With r²SCAN+rVV10 on rescaled r²SCAN geometries, we obtain for N trapped at a vacancy of Ta in Ta2C [P-3m1] (N next to 5 Ta and 1 C, host C displaced off the lattice sites) (remark: not checked against measurements) a binding energy of interstitial N to the vacancy (positive if they attract, without zero-point energy) of 1.26 eV and a binding energy of interstitial N to the vacancy (positive if they attract, with zero-point energy from r2SCAN) of 1.26 eV.